First-principles data

Task: estimate the rSCAN result for Mg3HfZr2Ir3In3 in Imm2, orthorhombic (remark: doubtful: it includes the strain energy of another functional's geometry).
Answer: heat of formation -0.56 eV per atom

Q: What does vdW-DF3-opt1 give for TlBiTe2 in R3m, rhombohedral?
A: The heat of formation is -0.26 eV per atom.

Q: What does PET-MAD-S 1.6 (machine-learned potential) give for InGa5PSb5 in P3m1, trigonal?
A: The heat of formation is -0.21 eV per atom.

Task: estimate the MACE-MPA-0 (machine-learned potential) result for CuMg2AlTe4 in I-42m, tetragonal.
Answer: heat of formation -0.62 eV per atom

Task: estimate the DFT-PBEsol result for Sc2GaN3 in C2/m, monoclinic.
Answer: heat of formation -1.39 eV per atom

Task: estimate the DFT (r2SCAN) result for tetragonal YNbO4 in I41/a, tetragonal.
Answer: heat of formation -3.47 eV per atom

Task: estimate the DFT-PBEsol result for AgCuAl2S4 in I-42m, tetragonal.
Answer: heat of formation -0.78 eV per atom

Q: What does MACE-MPA-0 (machine-learned potential) give for ScZn2SbS6 in R3, rhombohedral?
A: The heat of formation is -0.63 eV per atom.